Simulation summary

crystal, case, functional, result
fourth intermediate in the aqueous cleavage of the Si-N bond of SiF3-N(SiH3)2 (a cluster model of silicon nitride) by water (helped by HF), "3 further explicit waters, etchant at 1 mol/L, associative path; at this point: adduct", ωB97M-V/SMD//B3LYP-D4, Si-N Wiberg bond order (bond to the leaving group) 0.39; intrinsic atomic orbital charge on the central Si 1.96 e; intrinsic atomic orbital charge on the leaving N -1.09 e; Si-O Wiberg bond order (new bond) 0.53
first intermediate in the aqueous cleavage of the Si-N bond of Si(NH2)2(OH)-NHSiH3 (a cluster model of silicon nitride) by HF with HCl, "3 further explicit waters, etchant at 1 mol/L, its parts already together, associative path; at this point: adduct", ωB97M-V/SMD//B3LYP-D4, Si-N Wiberg bond order (bond to the leaving group) 0.82; intrinsic atomic orbital charge on the central Si 1.85 e; intrinsic atomic orbital charge on the leaving N -1.18 e; Si-F Wiberg bond order (new bond) 0.50